Computed values

α-cristobalite SiO<sub>2</sub>(101) with 4.9 Si-CH<sub>3</sub> per nm² and adsorbed HCl, non-dissociative adsorption, θ = 0.61 nm⁻²
functional: r2SCAN+rVV10
net charge of the adsorbed species by Bader partitioning: -0.03 e
ΔE<sub>vac</sub> on adsorption: 0.28 eV

Ni(CH3CH(CH3)NC(CH2)NCH(CH3)CH3)(iPr-amd) adsorbed on Si-terminated NiSi2(111), iPr-amd: N,N'-diisopropylacetamidinate
functional: rev-vdW-DF2
net charge of the adsorbed species by Bader analysis: -2.06 e
adsorbate-induced work function change, one adsorbate per 1.54 nm²: -1.37 eV
highest harmonic vibrational frequency of the adsorbate: 3101 cm-1

EtCp adsorbed on Al/Ni-terminated NiAl(110)
functional: rev-vdW-DF2
net charge of the adsorbed species by Bader analysis: -0.91 e
adsorbate-induced work function change, one adsorbate per 0.94 nm²: -0.90 eV
highest harmonic vibrational frequency of the adsorbate: 3081 cm-1

Ir(211) with adsorbed CH<sub>2</sub>CCCHCHC
functional: rev-vdW-DF2
net charge of the adsorbed species by Bader analysis: -0.78 e
adsorbate-induced work function change, one adsorbate per 1.09 nm²: -0.57 eV
highest harmonic vibrational frequency of the adsorbate: 3082 cm-1

PH<sub>3</sub> on unpassivated GaAs(110), non-dissociative adsorption, θ = 0.74 nm⁻²
functional: r2SCAN+rVV10
net charge of the adsorbed species by Bader partitioning: 0.14 e
ΔE<sub>vac</sub> on adsorption: -0.56 eV

AlMe2Cl adsorbed on AlN(10-10), with one OH on each top Al and one H on each top N, coverage 1.08 per nm², intact
functional: r2SCAN+rVV10
remark: the surface is metastable, as it has a lower form
net charge of the adsorbed species by Bader partitioning: 0.02 e
ΔE<sub>vac</sub> on adsorption: 0.78 eV

AlMe2Cl adsorbed on Si(100)-(2×1), with one OH and one H on each dimer, and every OH on the same side of the row, non-dissociative adsorption, θ = 0.85 nm⁻²
functional: r2SCAN+rVV10
net charge of the adsorbed species by Bader partitioning: 0.03 e
ΔE<sub>vac</sub> on adsorption: 0.58 eV

SiH<sub>3</sub> adsorbed on Mo(110) with an O precoverage of 10.7 nm⁻², supercell area of 1.12 nm²
functional: rev-vdW-DF2
remark: the layer rearranges into a higher form than its reference, and a lower one may exist; an adsorbed state may be short-lived; the layer has a lower arrangement that the search missed
net charge of the adsorbed species by Bader analysis: -0.42 e
change in surface work function after adsorption: -0.10 eV
highest harmonic vibrational frequency of the adsorbate: 2151 cm-1

Ta(HN(CH3)2)(N(CH3)2)3(NH) adsorbed on N-terminated ε-TaN(10-11)
functional: rev-vdW-DF2
net charge of the adsorbed species by Bader analysis: -0.30 e
adsorbate-induced work function change, one adsorbate per 1.96 nm²: -0.90 eV
highest harmonic vibrational frequency of the adsorbate: 3249 cm-1

ClF<sub>3</sub> on the hydroxylated (0001) face of alpha-phase Al<sub>2</sub>O<sub>3</sub> bearing 15.3 bridging OH nm⁻², non-dissociative adsorption, θ = 0.73 nm⁻²
functional: r2SCAN+rVV10
net charge of the adsorbed species by Bader partitioning: -0.27 e
ΔE<sub>vac</sub> on adsorption: 0.78 eV

RuCl2(CO) on Ru(0001)
functional: rev-vdW-DF2
remark: some starts fell apart, so it may be short-lived
net charge of the adsorbed species by Bader analysis: -1.00 e
adsorbate-induced work function change, one adsorbate per 1.02 nm²: -0.05 eV
highest harmonic vibrational frequency of the adsorbate: 1423 cm-1

CH<sub>3</sub>CCH<sub>2</sub>(ads) on Si-terminated WSi<sub>2</sub>(112), tetragonal phase
functional: rev-vdW-DF2
net charge of the adsorbed species by Bader analysis: -0.66 e
adsorbate-induced work function change, one adsorbate per 1.24 nm²: -0.23 eV
highest harmonic vibrational frequency of the adsorbate: 3088 cm-1

adsorbed TiI on the Al-terminated γ-TiAl(110) surface
functional: rev-vdW-DF2
net charge of the adsorbed species by Bader analysis: 0.13 e
adsorbate-induced work function change, one adsorbate per 1.37 nm²: 0.10 eV
highest harmonic vibrational frequency of the adsorbate: 255 cm-1

Rh(211) with adsorbed CF
functional: rev-vdW-DF2
net charge of the adsorbed species by Bader analysis: -0.33 e
adsorbate-induced work function change, one adsorbate per 1.07 nm²: 0.14 eV
highest harmonic vibrational frequency of the adsorbate: 1081 cm-1

CH<sub>3</sub>CCHCCH<sub>3</sub>* on Al-terminated θ-CuAl<sub>2</sub>(001) with 10.9 O* per nm² already present, supercell area of 1.46 nm²
functional: rev-vdW-DF2
remark: the surface itself rearranges; the layer has a lower arrangement that the search missed; may include a further rebuilding of the surface
net charge of the adsorbed species by Bader analysis: -2.07 e
change in surface work function after adsorption: 0.07 eV
highest harmonic vibrational frequency of the adsorbate: 2982 cm-1

adsorption system of TiF<sub>4</sub> on hydroxylated ZrO<sub>2</sub>(-111) (monoclinic phase), 4.5 bridging OH nm^-2, non-dissociative adsorption, θ = 0.75 nm⁻²
functional: r2SCAN+rVV10
remark: a bond of the surface opens
net charge of the adsorbed species by Bader partitioning: -0.29 e
ΔE<sub>vac</sub> on adsorption: 0.78 eV